Computed values

When LiTlO2 (No. 141) is calculated with r2SCAN meta-GGA, the mass density is 8.42 g/cm^3. We ran r2SCAN meta-GGA on NaPH2 (No. 136) and found that its mass density is 1.27 g/cm^3 and its atomisation energy per atom is 2.51 eV atom⁻¹. When MgPSe3 (No. 148) is calculated with r2SCAN+rVV10, the mass density is 4.06 g/cm^3, the energy relative to the most stable decomposition products is -94 meV/atom and the atomisation energy per atom is 3.42 eV atom⁻¹. We ran r2SCAN meta-GGA on Li8U3N8 (No. 119) and found that its mass density is 5.64 g/cm^3, its energy relative to the most stable decomposition products is 66 meV/atom and its atomisation energy per atom is 4.63 eV atom⁻¹. We ran r2SCAN meta-GGA on CaZnSn (No. 187) and found that its mass density is 4.89 g/cm^3, its atomisation energy per atom is 2.82 eV atom⁻¹ and its electronic DOS g(E_F) is 0.252 per eV per atom. When VNiP (Pnma) is calculated with r2SCAN meta-GGA, the mass density is 6.79 g/cm^3 and the electronic DOS g(E_F) is 0.34 per eV per atom. When ScNi (No. 62) is calculated with r2SCAN meta-GGA, the mass density is 5.28 g/cm^3, the energy relative to the most stable decomposition products is 20 meV/atom, the atomisation energy per atom is 4.79 eV atom⁻¹ and the electronic DOS g(E_F) is 0.69 per eV per atom. When TlCdI2Cl (No. 26) is calculated with r2SCAN+rVV10, the mass density is 5.59 g/cm^3, the energy relative to the most stable decomposition products is 57 meV/atom and the atomisation energy per atom is 2.47 eV atom⁻¹.